DFT results

DFT (r2SCAN) predicts that Pb<sub>2</sub>FeIrO<sub>8</sub> (lead iron iridium oxide) (Cmmm) has an electronic DOS at the Fermi energy of 0.061 per eV per atom.